With r2SCAN+D3(BJ), we obtain for WMoS4 (Cmm2) a volume of 18.2 Å³ per atom. Calculations on ScPdAuZn (F-43m, cubic) with r²SCAN yield a volume of 16.5 Å³ per atom. Calculations on In2STe2 (Imm2, orthorhombic) with GGA-PBEsol yield a volume of 32.0 Å³ per atom. With MACE-MPA-0 (machine-learned potential), we obtain for ScNbO4 (Cmcm, orthorhombic) a volume of 14.8 Å³ per atom. Calculations on Hf6In5Sb (Cmmm, orthorhombic) with GGA-PBEsol yield a volume of 20.9 Å³ per atom. Calculations on MgNiPd3Ag4 (Imm2, orthorhombic) with r²SCAN yield a volume of 15.6 Å³ per atom. Calculations on La2Al2SiGeO10 (C2) with HSE yield a volume of 11.7 Å³ per atom. Calculations on CaMgP2Te6 (R3) with r2SCAN+D3(BJ) yield a volume of 31.4 Å³ per atom. Calculations on GaAl4N5 (I-4, tetragonal) with GGA-PBEsol yield a volume of 10.7 Å³ per atom. Calculations on Mg3Hf2ZrNi3 (Amm2, orthorhombic) with HSE yield a volume of 17.0 Å³ per atom. With MACE-MPA-0 (machine-learned potential), we obtain for Hf4PdPtNi2Si4 (Pm, monoclinic) a volume of 17.3 Å³ per atom. Calculations on SrPdIn2Ga2 (Cmc2_1, orthorhombic) with LDA yield a volume of 21.1 Å³ per atom. With GGA-PBEsol, we obtain for Ga5N2As2Sb (Cm, monoclinic) a volume of 18.3 Å³ per atom. With GGA-PBEsol, we obtain for HfS2 (Fd-3m) a volume of 22.1 Å³ per atom. Calculations on Ca4Al3GaAs4O4 (Cm, monoclinic) with MACE-MPA-0+D3(BJ) (machine-learned potential) yield a volume of 18.3 Å³ per atom. With GGA-PBEsol, we obtain for Fe2CoPdNi2 (C2/m, monoclinic) a volume of 11.5 Å³ per atom.